Simulation summary

rev-vdW-DF2 gives N2H4 on C6H6/Mo(321) at a precoverage of 1.2 C6H6/nm² (in-plane cell area 1.67 nm²) a nearest-neighbour N_ads–Mo_surf distance of 2.28 angstrom, a longest nitrogen-hydrogen bond length in the adsorbate of 1.04 angstrom and an adsorbate N–N bond length of 1.47 angstrom.